First-principles data

r2SCAN + spin-orbit coupling run on RbAuBr4 (rubidium tetrabromoaurate(III)) [P2_1/c, No. 14] (remark: The undoped crystal's own electrons and holes change the coefficient by 10 μV/K or more up to 10¹⁸ per cm³ at 900 K, and the second set's often at heavier doping and lower temperature too. Those values hang on the gap, and on giving electrons and holes the same relaxation time. r2SCAN usually makes a gap too narrow. HSE06 gives these bands a gap of 2.38 eV; The holes are so heavy that they may hop rather than move in bands, which the calculation assumes) finished: σ/τ (undoped, 900 K) = 0.00055 ×10¹⁸ per Ω m s